{"formula": "tetragonal ZrNb2N(100) surface", "sg": "P4/nmm", "case": "film 8.2 angstroms in thickness", "xc": "MS0", "N(E) within ~0.2 eV of E_F [states/eV per atom]": 0.788}
{"formula": "tetragonal YScIn2N4(100) surface", "sg": "I-4m2", "case": "film 7.1 angstroms in thickness", "xc": "N12-SX", "electron affinity (EA) [eV]": 2.5}